{"formula": "sulvanite Cu3NbTe4", "sg": "P-43m, cubic", "case": "temperature: 600, bands: hse06, doping: 21", "xc": "Boltzmann transport with scattering in proportion to the density of states (r2SCAN's bands fitted to HSE06's, with spin-orbit coupling)", "thermoelectric power for 10²¹ electrons/cm³ at 600 K assuming a relaxation time inversely proportional to the density of states [μV K⁻¹]": -64, "p-type Seebeck coefficient S (p = 10²¹ cm⁻³, T = 600 K, τ⁻¹ ∝ DOS) [μV K⁻¹]": -3}